Simulation summary

According to PET-OMat-S (machine-learned potential), tetragonal Zr2RuGe2 [P4/mbm] (remark: without LO-TO splitting) has a highest-frequency Γ mode without LO–TO splitting of 274 cm⁻¹.

According to MACE-MPA-0 (machine-learned potential), rhombohedral Hf2Zr2TiSe10 [R3m] (remark: without LO-TO splitting) has a highest-frequency Γ mode without LO–TO splitting of 225 cm⁻¹.